Calculated properties

According to DFT-HSE06, the (10-10) surface of NbCo2 in P63/mmc (8.2 Å film) (remark: doubtful: it includes the strain energy of another functional's geometry) has a surface energy of 2.5 J/m².